Computed values

Within r²SCAN + spin-orbit coupling, electrons in the conduction band of MoS₂Se₆W₃ (P3m1, No. 156) (remark: The undoped crystal's own electrons and holes change the coefficient by 10 μV/K or more up to 10¹⁸ per cm³ at 600 K and up to 10¹⁹ at 900 K, and the second set's often at heavier doping and lower temperature too. Those values hang on the gap, and on giving electrons and holes the same relaxation time. r2SCAN usually makes a gap too narrow. HSE06 gives these bands a gap of 0.78 eV) is found to have a Seebeck coefficient at 600 K (doping 1e+18 per cm³) of -449 μV/K, a Seebeck coefficient at 600 K (doping 1e+19 per cm³) of -305 μV/K, a Seebeck coefficient at 600 K (doping 1e+20 per cm³) of -114 μV/K and a Seebeck coefficient at 600 K (doping 1e+21 per cm³) of -58 μV/K.
Al₂Te₅ (I4/m, No. 87) was studied in HSE06 + spin-orbit coupling, where its undoped carriers of each sign (900 K) equals 1e+16 per cm³.
CuMgSe₄Zn₂ (I4̄2m, No. 121) was studied in DFT-r2SCAN, where its highest phonon frequency equals 284 cm-1, its mean phonon frequency equals 156 cm-1, its Debye temperature of the mean phonon frequency equals 300 K, its widest phonon gap equals 55 cm-1, its zero point energy equals 29.1 meV/atom and its isochoric specific heat at 298 K equals 0.353 J/(g K).
Within HSE06 + spin-orbit coupling, p-type carriers in InSe₂ (C2/m, No. 12) is found to have a Seebeck coefficient at 900 K (doping 1e+18 per cm³) of 506 μV/K, a Seebeck coefficient at 900 K (doping 1e+19 per cm³) of 464 μV/K, a Seebeck coefficient at 900 K (doping 1e+20 per cm³) of 271 μV/K and a Seebeck coefficient at 900 K (doping 1e+21 per cm³) of 107 μV/K.
Within DFT-r2SCAN, Mg3SeO6 (R-3) (at 300 K) is found to have a frequency below which heat is carried (50%) of 94 cm-1 and a frequency below which heat is carried (90%) of 185 cm-1.
Electrons in the conduction band of (NH₄)₂SrFe(CN)₆ (P2₁/c, No. 14) was studied in r²SCAN + spin-orbit coupling (remark: The electrons are so heavy that they may hop rather than move in bands, which the calculation assumes), where its Seebeck coefficient at 600 K (doping 1e+18 per cm³) equals -764 μV/K, its Seebeck coefficient at 600 K (doping 1e+19 per cm³) equals -565 μV/K, its Seebeck coefficient at 600 K (doping 1e+20 per cm³) equals -366 μV/K and its Seebeck coefficient at 600 K (doping 1e+21 per cm³) equals -164 μV/K.
Within DFT-r2SCAN, Ba₃O₃S₄V₂ (P6₃, No. 173) is found to have a highest mode slope of 4.7 cm-1/GPa, a highest mode Gruneisen parameter of 0.27, a least Gruneisen parameter of modes from 50 cm-1 of 0.24 and a bulk modulus of 49 GPa.
Within r²SCAN and r²SCAN+rVV10, Ag2ScAlTe4 (I-4) is found to have a highest polar longitudinal frequency of 316 cm-1.